First-principles data

Formula, Case, Functional, Work function [eV]
Pd-Au-Cu-Sn compound PdAuCuSn₂, "slab model of the (112̄0) surface, about 9 Å thick (on the ordered crystal's own axes), with In for the outermost Sn", DFT-r2SCAN, 4.54